tetragonal K2SCl4 (I4/mmm, tetragonal) was studied in DFT-r2SCAN (remark: doubtful), where its reciprocal of the direction-averaged inverse hole effective mass equals 7.258 mₑ.

monoclinic AlGa2PAs2 (Cm, monoclinic) was studied in DFT (LDA), where its reciprocal of the direction-averaged inverse hole effective mass equals 0.190 mₑ.

monoclinic Mg2S3O (P21, monoclinic) was studied in DFT-r2SCAN, where its reciprocal of the direction-averaged inverse hole effective mass equals 1.073 mₑ, its max. Γ phonon freq. (computed cell) equals 630.6 cm-1 and its mixing energy relative to MgO2 and MgS2 in the Pa-3 structure equals 49.93 meV atom⁻¹.

Within DFT-PBEsol, trigonal ScLi2O2F (P-3m1, trigonal) (remark: doubtful) is found to have a reciprocal of the direction-averaged inverse hole effective mass of 1.050 mₑ.